{"formula": "the reactant complex of the gas-phase protolysis HfCl3F + HF → HfCl2F2 + HCl", "case": "singlet", "xc": "ωB97X-D3(BJ)", "H-Cl distance (bond that the reaction forms) [Å]": 2.30, "H-Cl Mayer bond order (bond that the reaction forms)": 0.07}